crystal  space group  case  theory  result
TiNb(110) surface  Pm-3m, cubic  13.7 Å thick layer  MACE-MPA-0 (machine-learned potential)  surface energy 1.6 J/m²
BaSr2RhO5  Immm, orthorhombic  Bi-on-Rh substitution (Bi_Rh), 1-in-4 replacement  r2SCAN  lattice constant a 3.951 Å; lattice constant b 6.010 Å; lattice constant c 11.81 Å; mean distance from the doped site to its 6 nearest neighbours 2.067 Å; change in volume per atom 3.212 %
TaNi14Ga  P4/mmm  Fe substituting for Ni (site 1 of 5), 1 in 28  r²SCAN+rVV10  density of states within about 0.4 eV of the Fermi level 0.865 states/eV per atom; spin polarisation near the Fermi level -62.41 %; net spin moment of the cell 15.25 μB; largest spin moment on one atom 3.296 μB
PtNi5Al6  Pmmm, orthorhombic  -  SOGGA11  density of states within about 0.4 eV of the Fermi level 0.442 states/eV per atom